DFT results

r²SCAN+D3(BJ) run on In5Ga3S8 in P3m1 finished: hole effective mass mh* harmonically averaged over directions = 0.398 m0
r²SCAN+D3(BJ)-ATM run on fluorite-type SrCl2 in Fm-3m, +1% biaxial strain in the (001) plane finished: hole effective mass mh* harmonically averaged over directions = 1.062 m0, strain energy = 1.475 meV/atom, mean biaxial stress (tension positive) = 0.829 GPa
GFN1-xTB (tight binding) run on Zr4S5Se3, sheet, +0.8% biaxial strain in its plane (remark: doubtful) finished: hole effective mass mh* harmonically averaged over directions = 0.585 m0
DFT (r2SCAN) run on orthorhombic Pb2STe in Pmm2, -1.5% isotropic strain within the (100) plane (remark: doubtful) finished: hole effective mass mh* harmonically averaged over directions = 0.228 m0
DFT-PBE run on YLuO3 in P3m1, -1% biaxial strain in the (0001) plane finished: hole effective mass mh* harmonically averaged over directions = 0.897 m0, strain energy = 2.578 meV/atom, mean biaxial stress (tension positive) = -2.903 GPa
PBE+D3(BJ) run on monoclinic CaCdCl4 in P2/m (remark: doubtful) finished: hole effective mass mh* harmonically averaged over directions = 1.456 m0
GLLB-SC run on trigonal TiO2 in P3_121 (remark: doubtful) finished: hole effective mass mh* harmonically averaged over directions = 2.452 m0; vs observed: TiO2 (anatase, I41/amd): hole mass 0.8 m_e
DFT (r2SCAN) run on orthorhombic La3GeN3O2 in Fmm2 finished: hole effective mass mh* harmonically averaged over directions = 1.116 m0
DFT (LDA) run on orthorhombic AlB3N3P in Pmm2 finished: hole effective mass mh* harmonically averaged over directions = 0.910 m0
DFT-PBEsol run on Mg2CdZnO4 in R-3m (remark: doubtful) finished: hole effective mass mh* harmonically averaged over directions = 1.083 m0
DFT-PBEsol run on monoclinic Si3Ge3N8 in Cc, applied [001]–[010] shear of +1.8% (remark: doubtful) finished: hole effective mass mh* harmonically averaged over directions = 1.484 m0
PBE+D3(BJ) run on GaBAsSb in R3m finished: hole effective mass mh* harmonically averaged over directions = 0.145 m0, Voigt–Reuss–Hill shear modulus = 56.01 GPa, isotropic Young's modulus in the Voigt–Reuss–Hill (VRH) scheme = 135.9 GPa, c11 = 162.1 GPa, c12 = 37.18 GPa
DFT (LDA) run on cubic K2SeBr6 in Fm-3m, uniaxially strained by +2% along [110], zero transverse strain (remark: doubtful) finished: hole effective mass mh* harmonically averaged over directions = 0.842 m0
DFT-PBE run on orthorhombic ZnGeN2 in Pna2_1, (001) plane strained biaxially by +2%, remaining dimensions unchanged finished: hole effective mass mh* harmonically averaged over directions = 0.379 m0, strain energy = 10.95 meV/atom, mean biaxial stress (tension positive) = 7.331 GPa
rVV10 run on PaOBr3 in C2/m, +1.2% shear strain between [100] and [010] (remark: doubtful) finished: hole effective mass mh* harmonically averaged over directions = 2.073 m0
r²SCAN+rVV10 run on GePS3 in Pc, on the lattice of SnPS3 finished: hole effective mass mh* harmonically averaged over directions = 1.741 m0